Computed values

| Crystal | Symmetry | System | Method | Remark | Result |
|---|---|---|---|---|---|
| CaRu$_3$B$_2$ (calcium ruthenium boride) | P6/mmm | - | HSE06 | - | density of states within about 0.2 eV of the Fermi level 0.706 states/eV per atom |
| RuPdO$_2$ (ruthenium palladium oxide) | R$\bar{3}$m | - | r2SCAN+rVV10 | - | volume 11 Å³ per atom |
| Pb$_2$SiGe$_3$ | Cm | - | r2SCAN+SOC | - | energy of formation 0.2 eV per atom |
| Cu$_2$CdGeTeSe$_3$ | Cm | keeping the MgCu$_2$GeTeSe$_3$ lattice | HSE06 | - | computed smallest direct gap 0.866 eV |
| Hf$_2$VS$_2$Se$_4$ | C2 | - | HSE06 | - | net moment 0.1 μB per atom |
| Pb$_3$CdSe$_3$Te | R3m | - | PBEsol | without LO-TO splitting | top optical phonon 180 cm⁻¹ |
| AlGaAsSb | Cc | - | PBEsol | - | volume 26 Å³ per atom |
| Ta$_2$Nb$_3$WC$_6$ (tantalum niobium tungsten carbide) | P3m1 | - | PBEsol | - | lowest optical phonon at the zone centre (negative if imaginary) 74.35 cm⁻¹ |